TaNb5N6 (Pmm2) (+0.5% biaxial strain in the (100) plane) was studied in DFT (PBEsol), where its lattice constant a equals 2.921 Å, its lattice constant b equals 8.611 Å, its lattice constant c equals 5.093 Å, its density equals 9.456 g/cm³, its mean distance to the nearest neighbour equals 2.215 Å and its shortest distance from Ta to its first shell of neighbours equals 2.213 Å.
Within DFT (PBE), ordered Ge0.75Si0.25 (Cm, monoclinic) is found to have a lattice constant a of 13.31 Å, a lattice constant b of 4.018 Å, a lattice constant c of 11.35 Å, a density of 4.464 g/cm³, a mean distance to the nearest neighbour of 2.433 Å and a β of the conventional cell of 115.2 °.